{"formula": "Co2Zn", "sg": "I4/mmm", "xc": "r²SCAN", "Im ε_inter at ħω = 3 eV": 9.9, "Im ε_inter at ħω = 5 eV": 7.0}